Calculated properties

[vdW-DF-C09] Na5NiSO2 [P4/mmm], neutral N interstitial, 36-atom cell: total magnetization of the cell = 6.087 μB, max. atomic spin moment ms = 1.054 μB
[BLYP] Al1 In1 Sb2 [No. 160], neutral vacancy on the Sb sublattice (next to 1 Al and 3 In), 28-atom cell (remark: doubtful): total magnetization of the cell = 0.001 μB, max. atomic spin moment ms = 0.000 μB